Computed values

| Crystal | Symmetry | Case | Functional | Remark | Result |
|---|---|---|---|---|---|
| gas-phase elimination of an atomic oxygen anion from WOI₂⁻ to leave WI₂ | - | - | ωB97M-V//ωB97X-D3(BJ) | not checked against measurements | fragmentation energy at 0 K 8.25 eV |
| wurtzite cadmium(II) sulfide | #186 | point defect Cr_Cd, in the growth that favours it most, with chemical potentials relative to the elements of -0.45 eV for Cr and 0 eV for Cd | r2SCAN+rVV10 with HSE06 band edges | not checked against measurements | formation energy at the VBM for charge state +2 -0.45 eV; formation energy at the VBM for charge state +1 -0.06 eV; formation energy at the VBM for charge state 0 1.10 eV; formation energy at the VBM for charge state -1 3.47 eV; defect formation energy at mid-gap 1.05 eV |
| Al-segregated Cu(001)/TiN(001) coincidence interface | - | substituting on the most open Cu site, one solute atom per 0.83 nm², matched at 13:9 surface cells, rotated by 33.7°, TiN strained by 1.5% and 1.5% | r²SCAN | not checked against measurements; an idealized interface, with no sites tried inside the TiN | E_seg vs. substitutional solute in bulk Cu (E_seg < 0: segregation favored) -0.21 eV |
| monoclinic hafnium dioxide | #14 | nearest-neighbor Nᵢ–Nᵢ pair, charge +1, spin 1/2, about C1 symmetry, nucleus: N with 1 N at 1.31 Å, 1 O at 1.38 Å and 3 Hf at 2.12 to 2.87 Å, part of the defect and with the most spin | r2SCAN on HSE06 geometries | this charge is never the stable one | ¹⁴N nuclear quadrupole coupling constant 5.48 MHz; local spin population from Voronoi analysis 0.359 electrons |
| decomposition of surface-bound AlF₂ to surface-bound AlF and fluorine adatom on Ir(111) | - | - | rev-vdW-DF2 | this method puts whole depositions too far uphill | ΔE_rxn (species adsorbed separately) 1.07 eV |
| isolated neutral Ge–Pb atom pair | - | lowest electronic state found, relative to the separate atoms | scalar-relativistic LDA | not checked against measurements | V(r = 0.35 Å) 9039.9 eV; V(r = 0.4 Å) 6235.2 eV; V(r = 0.45 Å) 4409.8 eV; V(r = 0.5 Å) 3146.6 eV; V(r = 0.6 Å) 1667.1 eV; V(r = 0.7 Å) 952.9 eV |
| TiO₂:Al,Ta (rutile, 2 Al_Ti + 2 Ta_Ti in 8 f.u.) | - | lowest arrangement found, stress-free, space group Imma, the ideal rutile cell's axes a ≤ b, single domain at 0 K and fixed strain | r2SCAN+rVV10 with PBEsol's Born charges and ε∞ | this method missed its lab check; undoped rutile TiO2 comes out much too soft | effective k value along c over ±1 MV/cm 86.6; c-axis induced polarization at E = 1 MV/cm 7.58 μC cm⁻²; volumetric capacitive energy density at 1 MV cm⁻¹ along c 3.69 J/cm³ |
| gas-phase dissociative ionization e⁻ + SiMe(NC4H8) → SiMe + NC4H8⁺ (rearranged) + 2 e⁻ | - | ligand: pyrrolidino | r2SCAN-D4//ωB97X-D3(BJ) | not checked against measurements | thermochemical threshold E_th(0 K) 9.14 eV |